Relaxed structures from a DFT study of these cases:
- a Si dangling bond (backed by three O) with B in place of the Si near the interface of SiO2 on Si0.75Ge0.25(001) strained to Si
- a Si dangling bond (backed by three O) near the interface of SiO2 on Si0.75Ge0.25(001) strained to Si

They can include metastable forms and reference structures, such as a clean host or a free molecule. Learned potentials proposed many of the starting structures, and made any amorphous part.

A periodic cell (BGe20H5O69Si112, charge -2), relaxed in r2SCAN:
207
Lattice="10.8886 0 0 0 10.8886 0 0.5327 0.1803 30.2467" pbc="T T T"
O 2.844 8.199 0.111
O 8.354 2.726 0.198
Si 4.428 4.134 0.65
Si 1.687 7.118 0.602
Si 3.958 9.317 0.632
Si 1.351 1.26 0.681
Si 9.219 9.11 0.71
Si 7.278 1.592 0.752
Si 9.476 3.761 0.847
Si 7.519 7.393 0.754
Si 2.829 5.415 1.842
Si 5.616 8.203 1.916
Si 2.865 0.031 1.978
Si 8.371 5.522 1.96
Si 0.13 8.214 1.978
Si 8.325 10.846 2.049
Si 0.064 2.547 2.15
Si 5.72 2.792 2.053
Si 4.228 6.79 3.243
Si 4.249 1.417 3.314
Si 1.525 4.034 3.284
Si 7.045 4.162 3.398
Si 9.732 6.812 3.373
Si 6.896 9.545 3.377
Si 1.509 9.555 3.355
Si 9.615 1.268 3.516
Si 2.903 8.167 4.643
Si 2.904 2.76 4.688
Ge 0.158 5.379 4.735
Ge 5.552 5.45 4.73
Si 8.327 8.189 4.68
Si 8.331 2.758 4.769
Ge 0.137 10.816 4.837
Ge 5.536 10.897 4.763
Ge 1.547 1.401 6.144
Si 4.208 4.075 6.146
Ge 1.561 6.819 6.114
Ge 6.974 6.852 6.139
Si 4.178 9.493 6.133
Ge 6.95 1.407 6.168
Si 9.678 4.048 6.18
Si 9.624 9.465 6.183
Si 0.136 2.718 7.55
Si 5.551 2.749 7.535
Si 2.886 5.428 7.531
Si 8.317 5.416 7.508
Si 11.011 8.134 7.51
Si 5.553 8.189 7.52
Si 2.863 10.857 7.516
Si 8.307 10.869 7.532
Si 4.191 1.374 8.861
Si 9.643 1.365 8.899
Si 1.528 4.057 8.886
Si 6.964 4.069 8.881
Si 4.21 6.827 8.895
Si 9.654 6.787 8.87
Si 1.494 9.495 8.862
Si 6.932 9.524 8.887
Si 8.299 8.149 10.208
Si 2.883 2.722 10.26
Si 8.306 2.734 10.27
Ge 5.568 5.415 10.272
Ge 11.003 5.388 10.257
Si 2.855 8.189 10.254
Ge 10.989 10.831 10.272
Ge 5.526 10.895 10.258
Si 9.591 9.452 11.645
Ge 1.526 1.354 11.669
Ge 6.9 1.409 11.699
Si 4.215 4.047 11.689
Si 9.651 4.049 11.695
Ge 1.519 6.784 11.669
Ge 6.973 6.82 11.689
Si 4.157 9.556 11.674
Si 11.025 2.704 13.035
Si 10.925 8.088 13
Si 5.54 8.222 12.986
Si 8.225 10.799 12.978
Si 2.907 5.404 13.058
Si 8.329 5.41 13.085
Si 2.851 10.882 13.124
Si 5.521 2.765 13.155
Si 9.6 1.271 14.246
Si 1.409 9.415 14.309
Si 1.546 4.039 14.399
Si 4.252 6.872 14.362
Si 6.869 9.513 14.419
Si 6.968 4.117 14.494
Si 9.633 6.787 14.49
Si 4.168 1.407 14.55
Si 10.879 10.729 15.58
Si 8.362 2.63 15.694
Si 2.787 8.137 15.699
Ge 11.076 5.392 15.813
Ge 5.753 5.724 15.834
Si 8.259 8.208 15.796
Si 3.012 2.96 15.933
Ge 5.56 10.899 15.902
O 1.054 0.844 16.334
Si 10.064 3.595 16.978
Si 7.283 1.148 17.149
Si 4.191 4.592 17.076
Si 1.794 6.56 17.128
Si 3.939 9.587 17.098
Si 9.4 9.743 17.092
Si 0.802 1.99 17.447
O 2.309 2.608 17.446
Ge 6.919 7.177 17.496
O 3.012 5.592 17.665
O 8.352 10.891 17.665
H 3.014 10.505 17.821
H 9.639 3.961 18.343
O 5.004 3.972 18.355
O 9.985 8.972 18.433
O 6.799 2.007 18.463
O 1.098 7.208 18.462
Si 5.326 8.559 18.625
O 0.335 1.223 18.803
Si 6.316 3.412 19.101
O 7.543 4.48 19.159
O 9.585 6.431 19.227
Si 10.628 7.686 19.186
Si 7.995 6.042 19.368
O 5.899 9.874 19.469
O 4.775 7.541 19.814
Si 10.925 1.262 20.379
O 5.847 3.138 20.615
O 9.332 1.202 20.738
O 11.039 8.169 20.686
O 0.658 2.639 20.932
O 4.634 0.834 21.043
O 7.714 6.352 20.96
Si 5.62 10.445 20.958
O 0.698 10.809 21.028
O 3.249 3.032 21.236
Si 4.573 7.707 21.415
Si 4.704 2.396 21.47
O 7.03 10.921 21.566
O 1.563 5.017 21.67
Si 10.928 9.462 21.654
Si 1.776 3.395 21.81
O 3.044 7.31 21.771
O 4.918 9.247 21.808
Si 8.582 0.282 21.852
O 9.346 9.742 21.903
O 5.544 6.745 22.279
Si 7.042 6.152 22.42
Si 2.311 6.123 22.589
O 7.001 4.591 22.882
O 5.18 2.601 23.009
O 0.768 9.196 23.068
O 8.702 1.008 23.284
O 1.543 2.858 23.314
O 3.457 5.282 23.361
O 7.819 6.986 23.577
O 1.325 6.743 23.708
Si 6.193 3.556 23.844
H 1.996 3.27 24.058
Si 0.694 8.125 24.275
Si 8.055 1.234 24.741
O 7.166 2.589 24.696
O 10.056 7.84 24.662
O 5.351 4.455 24.898
Si 3.909 5.172 24.9
Si 8.601 7.244 24.974
O 7.158 10.814 25.14
O 2.765 4.222 25.55
O 3.972 6.641 25.557
O 1.48 8.686 25.557
O 9.29 1.473 25.751
O 8.759 5.823 25.752
O 7.853 8.354 25.898
O 5.344 8.911 25.997
Si 6.824 9.584 26.164
O 0.734 2.763 26.355
Si 4.422 7.741 26.666
B 1.904 9.019 26.823
Si 10.159 2.247 26.871
Si 2.015 3.614 26.852
Si 8.942 5.195 27.244
O 9.334 3.609 27.253
O 3.101 8.488 27.261
O 3.073 2.656 27.603
O 5.21 4.214 27.63
O 1.165 9.879 27.589
O 6.916 10.231 27.646
O 1.601 4.861 27.776
O 5.282 6.895 27.767
O 5.351 1.488 27.941
O 10.451 1.135 28.016
O 7.525 5.409 27.981
O 10.137 6.037 27.973
Si 4.545 2.857 28.254
Si 5.949 5.506 28.314
Si 6.139 0.285 28.722
Si 11.176 10.714 28.688
Si 0.569 5.563 28.811
O 10.083 9.727 29.367
O 1.378 6.775 29.504
O 5.1 10.237 29.53
H 7.75 7.313 29.57
O 7.217 1.004 29.672
O 4.463 3.138 29.839
O 1.214 0.337 29.897
O 10.961 4.453 29.854
O 5.747 5.406 29.917
H 2.403 2.495 30.054

A periodic cell (BGe20H5O69Si112), relaxed in r2SCAN:
207
Lattice="10.8886 0 0 0 10.8886 0 0.5327 0.1803 30.2467" pbc="T T T"
O 2.827 8.178 0.136
O 8.335 2.708 0.214
Si 4.409 4.12 0.621
Si 1.663 7.091 0.583
Si 3.945 9.306 0.609
Si 1.319 1.232 0.656
Si 7.253 1.569 0.731
Si 7.488 7.369 0.72
Si 9.197 9.093 0.688
Si 9.464 3.753 0.822
Si 2.812 5.399 1.832
Si 8.348 5.513 1.944
Si 5.604 8.184 1.903
Si 2.846 0.023 1.962
Si 5.697 2.774 2.034
Si 0.115 8.197 1.96
Si 8.307 10.835 2.037
Si 0.053 2.542 2.138
Si 4.218 6.764 3.233
Si 4.235 1.397 3.307
Si 1.503 4.03 3.284
Si 1.487 9.546 3.337
Si 7.019 4.147 3.38
Si 9.718 6.794 3.361
Si 6.875 9.534 3.368
Si 9.611 1.25 3.497
Si 2.889 8.159 4.639
Si 2.888 2.746 4.692
Ge 0.154 5.384 4.735
Ge 5.546 5.439 4.725
Si 8.312 8.176 4.691
Si 8.323 2.742 4.761
Ge 0.131 10.808 4.829
Ge 5.533 10.896 4.76
Ge 1.529 1.386 6.136
Si 4.202 4.069 6.139
Ge 1.55 6.815 6.108
Ge 6.955 6.833 6.13
Si 4.173 9.492 6.121
Ge 6.943 1.398 6.161
Si 9.674 4.045 6.165
Si 9.62 9.463 6.18
Si 0.139 2.717 7.548
Si 5.558 2.746 7.536
Si 2.882 5.436 7.53
Si 8.314 5.42 7.507
Si 11.018 8.137 7.517
Si 5.557 8.187 7.517
Si 2.858 10.863 7.516
Si 8.305 10.877 7.537
Si 4.194 1.373 8.862
Si 9.649 1.362 8.91
Si 1.525 4.062 8.888
Si 6.959 4.075 8.89
Si 4.216 6.823 8.902
Si 9.662 6.781 8.873
Si 1.49 9.503 8.875
Si 6.927 9.528 8.889
Si 8.306 8.155 10.215
Si 2.892 2.731 10.266
Si 8.31 2.74 10.287
Ge 5.583 5.431 10.286
Ge 11.013 5.396 10.268
Si 2.861 8.193 10.271
Ge 5.534 10.904 10.266
Ge 11.007 10.85 10.29
Si 9.605 9.466 11.645
Ge 1.541 1.366 11.68
Ge 6.9 1.412 11.702
Si 4.227 4.062 11.694
Si 9.664 4.059 11.705
Ge 1.521 6.788 11.673
Ge 6.985 6.827 11.697
Si 4.173 9.563 11.683
Si 10.944 8.1 13.013
Si 5.565 8.234 13.001
Si 8.234 10.82 12.989
Si 11.047 2.716 13.052
Si 2.919 5.428 13.07
Si 8.343 5.428 13.101
Si 2.866 10.901 13.138
Si 5.545 2.778 13.166
Si 9.614 1.286 14.258
Si 1.424 9.43 14.323
Si 1.561 4.058 14.417
Si 4.272 6.885 14.377
Si 6.888 9.528 14.436
Si 6.983 4.135 14.512
Si 9.654 6.798 14.509
Si 4.191 1.417 14.569
Si 10.903 10.751 15.599
Si 8.381 2.649 15.711
Si 2.807 8.155 15.71
Ge 11.098 5.41 15.834
Si 8.279 8.222 15.816
Ge 5.775 5.745 15.852
Ge 5.584 10.913 15.919
Si 3.032 2.975 15.954
O 1.078 0.884 16.318
Si 10.085 3.611 16.996
Si 4.213 4.607 17.094
Si 1.816 6.581 17.147
Si 3.958 9.605 17.108
Si 9.426 9.759 17.113
Si 7.304 1.164 17.166
Si 0.82 2.001 17.465
O 2.326 2.624 17.455
Ge 6.94 7.193 17.513
O 3.033 5.611 17.668
O 8.375 10.908 17.666
H 3.026 10.534 17.805
O 5.028 3.986 18.359
H 9.654 3.987 18.354
O 10.007 8.983 18.44
O 6.813 2.02 18.468
O 1.116 7.228 18.469
Si 5.34 8.576 18.641
O 0.339 1.208 18.793
Si 6.335 3.424 19.118
O 7.564 4.49 19.147
O 9.603 6.443 19.224
Si 10.647 7.698 19.206
Si 8.019 6.046 19.384
O 5.911 9.894 19.464
O 4.788 7.55 19.811
Si 10.936 1.267 20.381
O 5.865 3.151 20.625
O 9.344 1.213 20.736
O 11.055 8.18 20.7
O 0.676 2.654 20.891
O 4.64 0.85 21.031
O 7.725 6.351 20.963
Si 5.627 10.463 20.961
O 0.71 10.818 21.032
O 3.262 3.055 21.216
Si 4.581 7.716 21.418
Si 4.708 2.409 21.47
O 7.038 10.939 21.561
O 1.567 5.031 21.654
Si 10.936 9.476 21.667
Si 1.784 3.409 21.787
O 3.051 7.319 21.763
O 4.926 9.259 21.799
Si 8.59 0.294 21.852
O 9.351 9.752 21.896
O 5.554 6.755 22.275
Si 7.047 6.153 22.425
Si 2.314 6.131 22.58
O 7 4.595 22.888
O 5.176 2.607 23.011
O 0.762 9.208 23.085
O 8.706 1.014 23.286
O 1.543 2.857 23.283
O 3.459 5.285 23.352
O 7.832 6.989 23.573
O 1.333 6.751 23.703
Si 6.191 3.558 23.848
H 2.003 3.255 24.029
Si 0.697 8.124 24.281
Si 8.043 1.227 24.736
O 7.16 2.586 24.701
O 10.065 7.825 24.685
O 5.346 4.454 24.904
Si 3.901 5.164 24.891
Si 8.604 7.238 24.974
O 7.143 10.805 25.127
O 2.757 4.205 25.535
O 3.95 6.626 25.567
O 1.485 8.683 25.566
O 9.266 1.447 25.768
O 8.742 5.812 25.753
O 7.849 8.345 25.897
O 5.333 8.896 25.987
Si 6.813 9.571 26.142
O 0.717 2.743 26.344
Si 4.411 7.731 26.659
Si 1.999 3.597 26.826
B 1.903 9.007 26.829
Si 10.145 2.231 26.866
Si 8.924 5.178 27.235
O 9.328 3.595 27.262
O 3.099 8.482 27.277
O 3.05 2.642 27.598
O 5.19 4.202 27.632
O 1.155 9.856 27.61
O 6.901 10.215 27.633
O 1.584 4.844 27.759
O 5.273 6.889 27.77
O 5.332 1.478 27.941
O 10.445 1.129 28.029
O 7.512 5.388 27.991
O 10.111 6.024 27.984
Si 4.52 2.845 28.238
Si 5.934 5.497 28.299
Si 6.123 0.268 28.695
Si 11.147 10.691 28.679
Si 0.553 5.543 28.785
O 10.039 9.703 29.355
O 1.359 6.753 29.497
H 7.73 7.299 29.536
O 5.086 10.223 29.52
O 7.199 0.975 29.665
O 4.43 3.121 29.833
O 10.962 4.436 29.85
O 1.149 0.282 29.939
O 5.729 5.397 29.912
H 2.37 2.444 30.005

A periodic cell (BGe20H5O69Si112), relaxed in HSE06:
207
Lattice="10.8886 0 0 0 10.8886 0 0.5327 0.1803 30.2467" pbc="T T T"
O 8.328 2.708 0.243
O 2.83 8.171 0.162
Si 4.412 4.128 0.628
Si 1.668 7.083 0.602
Si 3.945 9.3 0.63
Si 1.319 1.226 0.668
Si 7.249 1.565 0.747
Si 7.495 7.368 0.748
Si 9.204 9.095 0.705
Si 9.458 3.75 0.845
Si 2.821 5.402 1.85
Si 5.606 8.181 1.921
Si 2.837 0.011 1.977
Si 5.691 2.771 2.041
Si 8.346 5.51 1.967
Si 0.116 8.19 1.973
Si 8.306 10.833 2.05
Si 0.056 2.537 2.148
Si 4.22 6.765 3.248
Si 4.228 1.394 3.311
Si 1.507 4.026 3.29
Si 7.013 4.141 3.389
Si 9.717 6.792 3.374
Si 1.485 9.536 3.351
Si 6.877 9.532 3.378
Si 9.61 1.248 3.506
Si 2.889 8.156 4.649
Si 2.887 2.744 4.699
Ge 0.157 5.38 4.74
Ge 5.544 5.435 4.735
Si 8.311 8.175 4.698
Si 8.322 2.74 4.765
Ge 0.127 10.803 4.836
Ge 5.53 10.896 4.764
Ge 1.526 1.384 6.141
Si 4.198 4.065 6.146
Ge 1.549 6.811 6.115
Ge 6.954 6.831 6.136
Si 4.171 9.491 6.126
Ge 6.941 1.396 6.164
Si 9.672 4.043 6.167
Si 9.617 9.46 6.187
Si 0.134 2.715 7.55
Si 5.556 2.745 7.537
Si 2.881 5.432 7.534
Si 8.314 5.417 7.508
Si 11.014 8.134 7.518
Si 5.553 8.186 7.519
Si 2.857 10.86 7.518
Si 8.302 10.874 7.538
Si 4.191 1.372 8.86
Si 9.645 1.361 8.908
Si 1.521 4.059 8.886
Si 6.957 4.072 8.886
Si 4.212 6.823 8.9
Si 9.658 6.78 8.87
Si 1.487 9.5 8.872
Si 6.924 9.526 8.887
Si 8.303 8.153 10.209
Si 2.889 2.73 10.26
Si 8.306 2.738 10.283
Ge 5.581 5.43 10.279
Ge 11.01 5.396 10.264
Si 2.856 8.192 10.266
Ge 11.004 10.848 10.283
Ge 5.531 10.904 10.262
Si 9.601 9.464 11.636
Ge 1.538 1.364 11.671
Ge 6.896 1.412 11.7
Si 4.223 4.06 11.684
Si 9.657 4.058 11.696
Ge 1.517 6.788 11.671
Ge 6.98 6.827 11.689
Si 4.166 9.563 11.675
Si 11.042 2.716 13.037
Si 10.938 8.104 13.006
Si 5.556 8.234 12.989
Si 8.232 10.815 12.979
Si 2.918 5.425 13.06
Si 8.338 5.427 13.089
Si 2.862 10.899 13.13
Si 5.536 2.779 13.158
Si 9.614 1.286 14.241
Si 1.42 9.433 14.316
Si 1.555 4.056 14.397
Si 4.266 6.886 14.364
Si 6.879 9.525 14.42
Si 6.975 4.136 14.495
Si 9.642 6.8 14.494
Si 4.182 1.417 14.558
Si 10.893 10.752 15.587
Si 8.375 2.647 15.681
Si 2.803 8.153 15.697
Ge 11.092 5.411 15.805
Ge 5.77 5.748 15.838
Si 8.26 8.215 15.801
Si 3.016 2.974 15.938
Ge 5.578 10.912 15.901
O 1.056 0.871 16.335
Si 10.073 3.615 16.962
Si 7.299 1.168 17.141
Si 4.201 4.606 17.072
Si 1.807 6.577 17.127
Si 3.956 9.602 17.093
Si 9.408 9.754 17.085
O 2.309 2.627 17.433
Si 0.804 2.009 17.458
Ge 6.93 7.189 17.51
O 3.023 5.608 17.643
O 8.367 10.91 17.635
H 3.023 10.531 17.784
O 5.027 3.989 18.33
H 9.625 4.007 18.31
O 6.812 2.034 18.435
O 1.098 7.222 18.443
O 9.996 8.974 18.402
Si 5.329 8.578 18.637
O 11.214 1.252 18.804
Si 6.324 3.426 19.098
O 7.552 4.493 19.147
O 9.593 6.451 19.223
Si 10.637 7.703 19.184
Si 8.014 6.044 19.387
O 5.893 9.896 19.458
O 4.778 7.558 19.808
Si 10.925 1.288 20.389
O 5.839 3.143 20.596
O 9.336 1.228 20.749
O 11.054 8.205 20.666
O 0.661 2.668 20.916
O 4.632 0.846 21.028
O 7.729 6.342 20.967
Si 5.619 10.462 20.955
O 0.701 10.834 21.023
O 3.246 3.047 21.225
Si 4.581 7.721 21.414
Si 4.696 2.405 21.458
O 7.034 10.934 21.544
Si 10.93 9.488 21.646
O 1.566 5.034 21.676
Si 8.581 0.292 21.847
Si 1.777 3.413 21.805
O 3.057 7.314 21.763
O 4.921 9.261 21.795
O 9.346 9.756 21.873
O 5.564 6.769 22.267
Si 7.049 6.156 22.428
Si 2.316 6.14 22.59
O 6.982 4.601 22.892
O 5.178 2.605 22.991
O 0.75 9.214 23.065
O 8.689 0.988 23.29
O 1.54 2.859 23.298
O 3.455 5.295 23.365
O 7.835 6.981 23.579
O 1.341 6.775 23.705
Si 6.179 3.553 23.84
H 1.983 3.266 24.047
Si 0.693 8.145 24.271
Si 8.034 1.227 24.737
O 7.152 2.582 24.683
O 10.065 7.835 24.677
O 5.326 4.427 24.904
Si 3.894 5.159 24.9
Si 8.608 7.248 24.976
O 7.133 10.816 25.151
O 2.74 4.217 25.546
O 3.964 6.617 25.575
O 1.471 8.722 25.554
O 9.261 1.465 25.757
O 8.756 5.833 25.768
O 7.853 8.361 25.889
O 5.337 8.889 26.002
Si 6.81 9.575 26.155
O 0.718 2.738 26.359
Si 4.409 7.726 26.664
Si 1.996 3.597 26.837
B 1.896 9.018 26.818
Si 10.14 2.232 26.863
Si 8.929 5.184 27.243
O 9.329 3.601 27.258
O 3.087 8.478 27.256
O 3.058 2.652 27.6
O 5.209 4.196 27.643
O 1.156 9.854 27.616
O 6.887 10.213 27.648
O 1.575 4.829 27.781
O 5.261 6.882 27.779
O 10.429 1.114 28.013
O 5.325 1.477 27.973
O 7.515 5.399 27.991
O 10.114 6.018 28.003
Si 4.523 2.851 28.25
Si 5.939 5.497 28.306
Si 6.119 0.266 28.717
Si 11.144 10.692 28.678
Si 0.552 5.534 28.807
O 10.05 9.705 29.373
O 1.367 6.733 29.522
O 5.092 10.221 29.55
H 7.743 7.288 29.566
O 7.198 0.971 29.683
O 4.415 3.144 29.838
O 1.144 0.306 29.927
O 10.951 4.438 29.875
O 5.737 5.397 29.918
H 2.404 2.436 30.04
